When Ti4RuAlN2 (P-6m2, #187) is calculated with HSE03, the density of electronic states g(E) within roughly 0.4 eV on either side of the Fermi level is 0.450 states/eV per atom.